First-principles data

compound	symmetry	case	method	remark	result
rock-salt AgCl	Fm-3m	(001) surface, 11.1 Å film	DFT-LDA	doubtful: it includes the strain energy of another functional's geometry	surface energy σ 0.44 J/m2
Ta₃CP₂	R32	-	revPBE	doubtful	electronic DOS in a window of about ±0.4 eV centered on the Fermi energy 0.551 states/eV per atom
HfTi intermetallic	C2/m	-	GGA-PBE	-	electronic DOS in a window of about ±0.4 eV centered on the Fermi energy 1.199 states/eV per atom; orientationally averaged unscreened plasma frequency 3.719 eV; (ρλ)_avg over directions 12.60 10⁻¹⁶ Ω m²; mixing enthalpy (reference states: Hf and Ti, both in space group P63/mmc) 36.69 meV/atom
Ga5P2As3	Cm	neutral As vacancy (site 1 of 2), 30-atom cell, from the pure elements	GGA-PBEsol	doubtful: it relaxed to a cell whose proportions differ from the given one's by over 8%	energy of formation 3.28 eV